Calculated properties

## SnZnRh in F4̄3m, Al at the Zn position, 1 in every 8 substituted
r2SCAN results
electronic DOS in a window of about ±0.4 eV centered on the Fermi energy: 0.440 states/eV per atom

## Co₄ZrHf₃ in R3̄m, neutral Hf vacancy (site 1 of 2), calculated in a cell of 32 atoms
TM results
electronic DOS in a window of about ±0.4 eV centered on the Fermi energy: 0.528 states/eV per atom
spin polarization near the Fermi level: 54.26 %
net spin magnetic moment per cell: 12.98 μ_B
largest local magnetic moment (spin contribution): 1.205 μ_B

## SbVO₄ in P2₁/c
PBEsol results
remark: not the ground state
electronic DOS in a window of about ±0.4 eV centered on the Fermi energy: 0.351 states/eV per atom
spin polarization near the Fermi level: 64.97 %
G_H: 101.2 GPa
isotropic Young's modulus in the Voigt–Reuss–Hill (VRH) scheme: 260.2 GPa
largest local magnetic moment (spin contribution): 1.495 μ_B
Poisson's ratio from the Hill-averaged bulk and shear moduli: 0.286

## Ni₄PtHf in F4̄3m, Mn at the Ni position, 1 in every 16 substituted
PBEsol+SOC results
electronic DOS in a window of about ±0.4 eV centered on the Fermi energy: 1.026 states/eV per atom
net spin magnetic moment per cell: 3.524 μ_B
largest local magnetic moment (spin contribution): 2.795 μ_B
largest single-atom μ_orb (magnitude): 0.018 μ_B

## Zn₄Au₂EuSrGe₂ in Amm2
PBEsol+SOC results
electronic DOS in a window of about ±0.4 eV centered on the Fermi energy: 0.741 states/eV per atom
largest local magnetic moment (spin contribution): 6.448 μ_B
largest single-atom μ_orb (magnitude): 0.468 μ_B
E_mix (ref. EuAuZn₂Ge and SrAuZn₂Ge, both I4mm): 1.207 meV per atom

## Ag₂NiCo₅ in Cm
r2SCAN results
electronic DOS in a window of about ±0.4 eV centered on the Fermi energy: 0.885 states/eV per atom
spin polarization near the Fermi level: -70.06 %
largest local magnetic moment (spin contribution): 1.941 μ_B

## Ru₃₅Zr in P6̄m2
MS2 results
electronic DOS in a window of about ±0.4 eV centered on the Fermi energy: 0.827 states/eV per atom

## Fe3Co3Ni in Fmm2
r2SCAN results
electronic DOS in a window of about ±0.4 eV centered on the Fermi energy: 0.708 states/eV per atom
spin polarization near the Fermi level: -61.65 %
largest local magnetic moment (spin contribution): 2.915 μ_B